First-principles data

compound & symmetry & case & method & surface energy [J/m2] \\
\hline
β-WB & Cmcm & (001) surface, 6.2 Å film & PBE & 3.42 \\